First-principles data

Calculations on TaNbN2 (Fmmm) with r2SCAN+SOC (remark: doubtful: the cell and its end members may not have kept one structure) yield a NbN–TaN mixing energy (Pm-3m endmembers as reference) of -4.196 meV atom⁻¹.